Simulation summary

Q: What does PBEsol give for Ti4CoAl7 [Imm2]?
A: The N(E) within ~0.4 eV of E$_{F}$ is 0.625 states/eV per atom.